Within rev-vdW-DF2//r²SCAN+rVV10, an inhibitor layer of 3-hexyne (bound by hexyne + H* → C6H11*) on Cu2O(100) with 5.6 bridging OH per nm² (a model of copper's native oxide) (1.43 nm² cell) (remark: r2SCAN+rVV10 missed its lab check on layers' densities and losses; this layer may not form) is found to have a reaction energy per added molecule from 0 to 0.7 per nm² of -1.53 eV, a reaction energy per added molecule from 0.7 to 1.4 per nm² of -1.64 eV, a reaction energy per added molecule from 1.4 to 2.1 per nm² of -1.61 eV, a reaction energy per added molecule from 2.1 to 2.8 per nm² of -1.52 eV and a reaction energy per added molecule from 2.8 to 3.5 per nm² of -0.50 eV.

The reaction [C4H12NSi]* + Ru(tmm)(CO)3 → [C4H12NSi]Ru(tmm)(CO)2* + CO (Ru(tmm)(CO)3 = tricarbonyl(trimethylenemethane)ruthenium) at a full inhibitor layer of bis(dimethylamino)dimethylsilane (bound by SiMe2(NMe2)2 + H* → SiC4H12N* + C2H7N; 2.0 per nm²), less one molecule per cell, on β-phase Si₃N₄(0001) covered by 6.0 OH and 6.0 NH per nm² (slab cell with a surface area of 1.50 nm²) was studied in rev-vdW-DF2//r²SCAN+rVV10 (remark: not checked against measurements; the slab has a lower form), where its reaction energy to the adsorbed products, relative to the separated reactants equals 1.07 eV and its ΔEr for non-interacting reactants going to non-interacting products equals 1.08 eV.

An O atom (bonded to 1 In and 2 Ga; 2.96 Å from the defect) at an O vacancy holding two H (charge 0; as two H on metals; the missing O was bonded to 1 In, 2 Ga and 1 Zn; nearest metals Zn at 1.9 Å, Ga at 2.0 Å, In at 2.2 Å, Ga at 3.0 Å and Ga at 3.2 Å) in amorphous In-Ga-Zn oxide (In:Ga:Zn = 1:2:1) was studied in HSE06 on r²SCAN geometries (remark: such values missed their lab check; a learned potential made the glass; includes a lasting rearrangement of the glass), where its ¹⁷O C_Q equals 4.58 MHz.

Cl at an interstitial site in low-density amorphous InGaZnO₄, ρ = 5.24 g cm⁻³ (site-averaged, EF at the CBM, relative to ½Cl₂) was studied in r²SCAN (remark: a learned potential made the glass; not checked against measurements), where its defect formation energy, q = -1 equals -1.46 eV.